Computed values

4H-SiC, pair made of a substitutional gallium impurity at the silicon site and a substitutional boron impurity at the carbon site, 4H polytype, charge -1, spin 1/2, on the hexagonal site of Si and the quasi-cubic site of C, about Cs symmetry, nucleus: C with 4 Si at 1.87 to 1.90 Å, 2.99 Å from the atom with the most spin, mean of 2 alike / r²SCAN on HSE06 geometries (remark: in a test radical the isotropic part was over 25% off the all-electron value) / isotropic ¹³C hyperfine coupling a 19.5 MHz / axial ¹³C hyperfine coupling b (A∥ = a + 2b) 5.82 MHz
C (Fd-3m, cubic), pair made of beryllium at a substitutional site and boron at a substitutional site, charge 0, spin 1/2, about Cs symmetry, nucleus: C with 3 C at 1.49 to 1.54 Å and 1 Be at 1.60 Å, 2.76 Å from the atom with the most spin, mean of 2 alike / HSE06 (remark: probably depends on the cell's size) / isotropic ¹³C hyperfine coupling a 9.39 MHz / axial ¹³C hyperfine coupling b (A∥ = a + 2b) 7.61 MHz / net spin on the atom (in its Voronoi cell) 0.055 electrons / net s spin on the atom (in its PAW sphere) 0.003 electrons / net p spin on the atom (in its PAW sphere) 0.038 electrons